Calculations on boron arsenide [P-6m2, #187] with MACE-MPA-0 (machine-learned potential) (remark: doubtful: it includes the strain energy of another functional's geometry) yield a formation energy from the elements of 0.40 eV atom⁻¹. With rev-vdW-DF2, we obtain for W4SeS7 [R3m, #160] (remark: doubtful: it includes the strain energy of another functional's geometry) a formation energy from the elements of -0.99 eV atom⁻¹. Calculations on Ga3AlInAsSb4 [Cm] with r2SCAN yield a formation energy from the elements of -0.27 eV atom⁻¹. Calculations on MgZn3O4 [Pm-3m] with PBEsol yield a formation energy from the elements of -1.83 eV atom⁻¹. Calculations on Sr6MgCdIr2O12 [R32, #155] with PBE (remark: doubtful: it includes the strain energy of another functional's geometry) yield a formation energy from the elements of -2.22 eV atom⁻¹. With SevenNet-0 (machine-learned potential), we obtain for chalcopyrite CuInSe2 [I-42d] a formation energy from the elements of -0.44 eV atom⁻¹. Measurements on it find a formation enthalpy of -200 kJ/mol. Calculations on Mn4Co2CuAuAl8 [Fmmm, #69] with PBE (remark: doubtful: it includes the strain energy of another functional's geometry) yield a formation energy from the elements of -0.32 eV atom⁻¹. With PBEsol, we obtain for GaAlP2 [P-4m2, #115] (remark: doubtful: it includes the strain energy of another functional's geometry) a formation energy from the elements of -0.48 eV atom⁻¹. Calculations on CoPd2Ni [Cmmm, #65] with PET-OMat-S (machine-learned potential) yield a formation energy from the elements of 0.05 eV atom⁻¹. With PBE, we obtain for In10Al2AsPSb10 [P1, #1] a formation energy from the elements of -0.12 eV atom⁻¹. Calculations on Ta4Ti2NbVB8 [C2/m, #12] with PET-OMat-S (machine-learned potential) yield a formation energy from the elements of -0.56 eV atom⁻¹. Calculations on lithium orthogermanate [Cmcm, #63] with rSCAN (remark: doubtful: it includes the strain energy of another functional's geometry) yield a formation energy from the elements of -2.21 eV atom⁻¹. Calculations on a sheet of NbSSe [P63mc] (1 layer) with PBE (remark: doubtful: it includes the strain energy of another functional's geometry) yield a formation energy from the elements of -0.94 eV atom⁻¹. With PBE, we obtain for HfZrN2 [P-6m2, #187] (remark: doubtful: it includes the strain energy of another functional's geometry) a formation energy from the elements of -1.83 eV atom⁻¹. With SevenNet-0 (machine-learned potential), we obtain for rock-salt barium oxide [Fm-3m, #225] a formation energy from the elements of -2.56 eV atom⁻¹. As measured, BaO (Fm-3m) has a formation enthalpy of -553.5 kJ/mol. Calculations on Ti4FeCo3 [Im-3m, #229] with PET-OMat-S (machine-learned potential) yield a formation energy from the elements of -0.40 eV atom⁻¹. With SevenNet-0 (machine-learned potential), we obtain for PbAl2SnO6 [R3, #146] a formation energy from the elements of -2.09 eV atom⁻¹. With PET-MAD-S 1.6 (machine-learned potential), we obtain for AgLiH4N2 [Fdd2, #43] (remark: doubtful: it relaxed to a cell whose proportions differ from the given one's by over 8%) a formation energy from the elements of -0.22 eV atom⁻¹. Calculations on HfMg [P-6m2, #187] with PBE yield a formation energy from the elements of 0.15 eV atom⁻¹. Calculations on TiTaNbAl9 [Cm, #8] with LDA yield a formation energy from the elements of -0.40 eV atom⁻¹. Calculations on Sc2Ge4TaNbO16 [C2, #5] with PBE (remark: doubtful: it includes the strain energy of another functional's geometry) yield a formation energy from the elements of -2.29 eV atom⁻¹. Calculations on a sheet of Pt4SeS5Te2 with LDA (remark: doubtful: it includes the strain energy of another functional's geometry) yield a formation energy from the elements of -0.37 eV atom⁻¹. Calculations on γ-gallium selenide [R3m, #160] with r2SCAN (remark: doubtful: it includes the strain energy of another functional's geometry) yield a formation energy from the elements of -0.68 eV atom⁻¹. As measured, GaSe (phase not stated) has a formation enthalpy of -35 kcal/mol, or -0.759 eV/atom (298 K, combustion calorimetry). Calculations on Ta3Nb4VN8 [Cm] with r2SCAN yield a formation energy from the elements of -1.32 eV atom⁻¹.